Computed values

PBEsol ΔSCF on HSE06 geometries run on HfO2/SiO2/strained-Si0.75Ge0.25(001) stack (Si in-plane lattice parameter), Si atom (bonded to 3 Si at 2.31 to 2.33 Å and 1 Ge at 2.37 Å; 4.0 Å from the defect's centre; 6.0 Å into the Si0.75Ge0.25 from the Si0.75Ge0.25/SiO2 interface at the channel's upper face) at C on Si's site with added H (charge 0; spin moment 1 μB; 3.1 Å into the Si0.75Ge0.25 from the Si0.75Ge0.25/SiO2 interface at the channel's upper face) in a stack (remark: atoms' shifts narrowly missed their lab check; one small model of the interface; the alloy is an ordered stand-in; the mean of any spin-split line; the frozen core made Si's shifts 12% too large in test molecules) finished: ΔEB(Si 2p) relative to the same atom in the defect-free system = -0.11 eV
r2SCAN+rVV10 run on diamond(100)-(2×1), with one H on each dimer atom, etch step (*C)2(*CH)CH + HCl(g) → (*C)(*CH)CHCl + *CH (HCl breaking the C-C back bond), 1.01 nm² cell finished: bond length d_C–Cl in the product for the bond formed in the reaction = 1.84 Å, bond length d_C–H in the product for the bond formed in the reaction = 1.05 Å
r²SCAN run on tantalum mononitride (TaN) (P-6m2), vacancy-mediated Hf diffusion, on Ta's site, paired with a vacancy of Ta (remark: this method missed its lab check) finished: diffusion activation energy at constant vacancy concentration = 3.58 eV
PBEsol on r2SCAN geometries run on AlOs (Pm-3m), vacancy-mediated Na diffusion, on Os's site, paired with a vacancy of Os (remark: the same calculation in r2SCAN missed its lab check; an upper bound) finished: diffusion activation energy at constant vacancy concentration = 2.67 eV
r²SCAN run on scandium trialuminide (Al3Sc) (Pm-3m), L12 structure, under a constant hydrostatic pressure of 8 GPa, in tension along [100], other stresses relaxed, stress and strain counted from the hydrostatic state (remark: past the first instability in r2SCAN) finished: deformation enthalpy at 17.5% elongation = 242.6 meV per atom, deformation enthalpy at 20% elongation = 296.4 meV per atom, deformation enthalpy at 22.5% elongation = 353.2 meV per atom, deformation enthalpy at 25% elongation = 412.1 meV per atom, deformation enthalpy at 27.5% elongation = 472.4 meV per atom, deformation enthalpy at 30% elongation = 533.4 meV per atom
rev-vdW-DF2 run on Pt(PF3)2 adsorbed on Pt(111) (remark: some starts fell apart, so it may be short-lived) finished: q_Bader(ads) = 0.21 e, change in work function due to adsorption of one adsorbate per 1.29 nm² = -0.37 eV, largest harmonic frequency of the adsorbed species = 870 1/cm
LAK on r2SCAN geometries run on amorphous In-Zn-O with In:Zn = 1:5, O atom (bonded to 2 In and 2 Zn; 3.84 Å from the defect) at an O vacancy with one H 4.0 Å away (charge -1; as H on metal; the missing O was bonded to 4 Zn; the metals nearest to the vacant site are In at 1.9 Å, Zn at 2.0 Å, Zn at 2.0 Å, Zn at 2.0 Å and In at 3.2 Å) (remark: such values missed their lab check; a learned potential made the glass; it may ionize in a larger cell; metals trap two of the electrons, and in HSE06 such forms are almost never as stable as charge +1) finished: C_Q(¹⁷O) = -2.64 MHz
r2SCAN+rVV10 run on bare hexagonal La2O3(0001), C atom (bonded to H and 2 C, and to La of the surface) of intact adsorbed acetylacetone (enol), coverage 0.83 per nm² (remark: at best metastable, as a reacted form is lower) finished: carbon–hydrogen bond length = 1.09 Å, length of the shortest carbon–carbon bond = 1.37 Å, maximum C–C bond length = 1.51 Å, interatomic distance of the C-La bond (adsorbate to substrate) = 2.87 Å, height along the surface normal, measured from the adsorbate-free slab's topmost heavy atom = 2.1 Å
PBE0-D3(BJ)/SMD//B3LYP-D4 run on Ga-As bond-breaking step in wet etching of GaAs (modeled by the Ga(OH)2(H2O)-AsH2 cluster) by liquid water, 1 further explicit water, in pure water, hydrolysis (remark: this method missed its lab check; the metal has fewer neighbors than in many solids, so may react far more easily than its film; the metal may hold too few waters; ωB97M-V's barriers on metals are below measured ones) finished: log10 of the Eyring rate constant per bond (s⁻¹) in pure water at 25 °C = 1.1
r2SCAN with HSE06 band edges run on Al7BN8 (Cm), B-site Nb (Nb_B), an ordered alloy, in the growth that favours it most, with chemical potentials relative to the elements of -0.81 eV for Nb and -0.9 eV for B (remark: the host itself is unstable; the chemical potentials are unsure; not converged with the cell's size; not checked against measurements) finished: formation energy E_f of the defect with charge +2 for a Fermi level at the top of the valence band = -5.26 eV, formation energy E_f of the defect with charge +1 for a Fermi level at the top of the valence band = -2.66 eV, formation energy E_f of the defect with charge 0 for a Fermi level at the top of the valence band = 0.56 eV, formation energy E_f of the defect with charge -1 for a Fermi level at the top of the valence band = 5.25 eV, formation energy E_f of the defect with charge -2 for a Fermi level at the top of the valence band = 10.59 eV, formation energy E_f of the defect with charge -3 for a Fermi level at the top of the valence band = 15.97 eV
r²SCAN run on ditantalum nitride (Ta2N) (P-3m1), unsupported 0.71-nm-thick nanosheet with (10-10) faces, made, 8 atomic layers, both faces Ta-terminated and cut 0.89 Å above the next Ta layer (remark: not checked against measurements; magnetic here, unlike the bulk, perhaps spuriously) finished: E − E_bulk per atom (0 K, μ of excess atoms set to that of metallic Ta) = 0.645 eV per atom, surface energy per nominal area at 0 K (excess atoms referenced to Ta metal) = 2.74 J/m^2
r2SCAN+rVV10 run on unsupported orthorhombic GeO2(100) film (α-PbO2 type, Pbcn, 6 cation layers), indexed on a 4.3 × 5.3 × 4.8 Å cell, with 1 H2O taken up on each face per 25 Å² cell (remark: the same calculation in HSE06 missed its lab check; sensitive to the arrangement of H; the k-mesh can miss a band edge) finished: ionisation potential from the bulk valence band maximum averaged over the two faces = 8.12 eV
HSE06 run on alpha-Al2O3 (R-3c), C on Al's site next to F on O's site, charge +3, spin 1/2, about C1 symmetry finished: summed spin population Σρ(Al) = -0.02 electrons, summed spin population Σρ(C) = 0.00 electrons, summed spin population Σρ(F) = 0.00 electrons, summed spin population Σρ(O) = 1.02 electrons
GGA-PBEsol run on Ni atom at the coherent Rh/Ru interface with Rh(111) ∥ Ru(0001), one solute atom per 0.75 nm², matched at 1:1 surface cells, rotated by 0°, Ru strained by -0.6% and -0.6% (remark: the same calculation in r2SCAN missed its lab check; an idealized interface, with no sites tried inside the Ru; the conductor would break within itself first) finished: solute-induced change in the work of separation per solute atom in the Rice-Wang model, solute on the Rh side after fracture (negative = embrittling) = -0.03 eV
r2SCAN with semicore states run on amorphous Ga-Zn-O with Ga:Zn = 5:1, Ga atom (bonded to 4 O at 1.82 to 1.90 Å) (the higher in coupling of 2 such), defect-free, quenched sample 5 (remark: such values missed their lab check; a learned potential made the glass) finished: C_Q (e²qQ/h) of ⁷¹Ga = 20.1 MHz
GGA-PBEsol run on rhodium metal (Rh) (Fm-3m), random substitution of rhodium by titanium, 12.0 per 100 lattice sites finished: DOS at EF = 1.1 states/(eV atom)
LAK with a full core hole on r2SCAN geometries run on amorphous In-Ga oxide (In:Ga = 1:1), O atom (neighbours Ga at 1.85 Å (which has 5 O), Ga at 2.02 Å (5 O), In at 2.19 Å (6 O), In at 2.31 Å (6 O)), defect-free, quenched sample 8, 1 eV broadening, energy scale calibrated to ZnO's measured peak (remark: such values missed their lab check; a learned potential made the glass) finished: O K-edge absorption onset at a cross section of 0.25 Mb = 532.79 eV, centroid energy of the O K-edge absorption spectrum between 528 and 548 eV = 538.57 eV, photon energy of the 1st of 2 absorption maxima at the oxygen K edge = 534.4 eV, O K-edge NEXAFS peak energy (2nd peak out of 2) = 543.9 eV
G0W0@ωB97X-D3(BJ)//ωB97X-D3(BJ) run on gaseous SnHEt2, name: diethylhydridotin (remark: not checked against measurements) finished: vertical ionization energy from occupied level 7 (counted from the HOMO, degenerate levels as one) = 13.0 eV, vertical ionization energy from occupied level 8 (counted from the HOMO, degenerate levels as one) = 13.8 eV, vertical ionization energy from occupied level 9 (counted from the HOMO, degenerate levels as one) = 14.1 eV, vertical ionization energy from occupied level 10 (counted from the HOMO, degenerate levels as one) = 14.4 eV, vertical ionization energy from occupied level 11 (counted from the HOMO, degenerate levels as one) = 15.2 eV, vertical ionization energy from occupied level 12 (counted from the HOMO, degenerate levels as one) = 15.5 eV
LAK with a full core hole on r2SCAN geometries run on amorphous Ga-Zn-O with Ga:Zn = 2:1, O atom (neighbours Ga at 1.84 Å (which has 4 O), Ga at 1.87 Å (4 O), Ga at 1.95 Å (5 O)), defect-free, quenched sample 4, 1 eV broadening, energy scale calibrated to ZnO's measured peak (remark: not checked against measurements; a learned potential made the glass) finished: O K-edge XANES peak height (absolute cross section, peak 1 of 2) = 1.15 Mb, σ_peak (O K-edge, 2nd of 2 peaks) = 0.95 Mb
r²SCAN run on silicon (Si), Au substitutional neighboring a Ga substitutional (Au_Si–Ga_Si), net spin 2 μB at charge 0 and 1 μB at charge -1 (remark: the spin is unsure; such energies were too low in their lab check) finished: vertical emission energy for recombination of a conduction band electron with the defect in charge state 0 = 0.18 eV, vertical excitation energy from the defect level to the CBM, initial charge state -1 = 0.40 eV, photon energy of vertical emission on hole capture at charge -1, if radiative = 0.38 eV, vertical optical ionization energy, hole to the valence band, initial charge state 0 = 0.59 eV
PBEsol on rescaled r2SCAN geometries run on Al3Ni2 (P-3m1), He interstitial (He_i), most stable site, He next to 8 Al and 6 Ni, He taken from He gas (remark: not checked against measurements) finished: energy of solution ΔE_sol (ZPE not included) = 1.51 eV, solution energy E_sol with r²SCAN ZPE = 1.60 eV
r²SCAN run on amorphous indium gallium zinc oxide with an atomic ratio of In:Ga:Zn = 3:2:1, Ga atom (bonded to 4 O; to 5 O without the defect; 2.22 Å from the defect) at an O vacancy (charge +2; the missing O was bonded to 1 In and 2 Ga; nearest metals In at 1.9 Å, Ga at 2.2 Å, Ga at 2.7 Å, Ga at 3.4 Å and Ga at 3.5 Å) (remark: not checked against measurements; a learned potential made the glass; includes a lasting rearrangement of the glass; without the cell's charged background, about 0.2 eV higher per unit of positive charge; with the core hole its sign may differ) finished: Ga 1s binding energy shift without final-state effects, relative to the Ga average in the defect-free film = 0.05 eV, ΔEB(Ga 1s, initial state) with respect to the same site in the defect-free cell = 0.35 eV
LAK with a full core hole on r2SCAN geometries run on Ga2O3 with an amorphous structure, O atom (neighbours Ga at 1.84 Å (which has 4 O), Ga at 1.84 Å (4 O), Ga at 1.90 Å (4 O)), defect-free, quenched sample 6, rearranged to a lower form, 1 eV broadening, energy scale calibrated to ZnO's measured peak (remark: not checked against measurements; a learned potential made the glass) finished: cross-section at the top of the only O K-edge NEXAFS peak = 1.36 Mb
r2SCAN with half a core hole run on amorphous In-Zn-O with In:Zn = 2:1, O atom (neighbours Zn at 1.99 Å (which has 4 O), In at 2.09 Å (6 O), In at 2.11 Å (4 O), In at 2.22 Å (6 O); 3.51 Å from the defect) at an O vacancy (charge 0; the missing O was bonded to 3 In; nearest metals In at 1.7 Å, In at 2.1 Å, In at 3.4 Å, In at 3.6 Å and In at 3.8 Å) (remark: such values missed their lab check; a learned potential made the glass; it may ionize in a larger cell) finished: O K-edge XANES onset shift (same atom, with defect minus without) = 0.24 eV, O K-edge XAS centroid shift vs. the same atom in the defect-free structure = -0.13 eV